Simulation summary

trigonal As1 In4 P2 Sb1 in P3m1, under biaxial strain of -3% in the (0001) plane, other dimensions fixed by r2SCANh+SOC -> calculated smallest direct gap 0.286 eV, energy relative to the unstrained cell 24.68 meV/atom, mean in-plane stress, positive in tension -4.936 GPa
InSbSeTe2 in C2/m, on the lattice of BiSbSeTe2 by LDA (remark: doubtful: the gap is so narrow that the bands may be crossed or inverted) -> calculated smallest direct gap 0.102 eV
rhombohedral Cd3 Hg1 S4 in R3m by r2SCAN+D4 -> calculated smallest direct gap 0.877 eV
orthorhombic Mo1 O8 V2 in Cmm2, -1.5% [010] uniaxial strain by GW (G₀W₀@HSE06) -> calculated smallest direct gap 3.134 eV
hexagonal Mo3 S8 W1 in P-6m2 by LDA -> calculated smallest direct gap 1.680 eV
rhombohedral Pd1 Se1 Sr2 in R-3m by r2SCANh -> calculated smallest direct gap 1.247 eV
Al2BP2As in P3m1, -0.5% biaxial strain in the (0001) plane by B3LYP -> calculated smallest direct gap 2.693 eV
cubic Ge1 Mg6 O8 in Fm-3m, -3% isotropic strain within the (001) plane by TASK -> calculated smallest direct gap 6.708 eV
tetragonal Ca2 Hf1 S4 in I4/mmm by HSE06 -> calculated smallest direct gap 1.467 eV, median energy of the optical transitions 5.804 eV
NaCl-type CaTe, -2.4% isotropic strain within the (001) plane by GW (G₀W₀@PBE) -> calculated smallest direct gap 3.791 eV
tetragonal K1 Na1 O1 in P4/nmm by GW (G₀W₀@HSE06) -> calculated smallest direct gap 4.924 eV
rhombohedral Sc2 Te3 in R-3c by PBEsol -> calculated smallest direct gap 0.207 eV